First-principles data

cubic BP, Na$_\text{i}$ center, charge +1, defect conc. 1E20 cm-3, w/o free-carrier scattering / r2SCAN + T-matrix and Boltzmann transport (remark: this method missed its lab check on dopants that give free carriers) / k$_{L}$ (T = 300 K, boundary scattering length 20 nm) 25.3 W/m-K / k$_{L}$ (T = 300 K, boundary scattering length 100 nm) 57.9 W/m-K / k$_{L}$ (T = 300 K, boundary scattering length 1000 nm) 126 W/m-K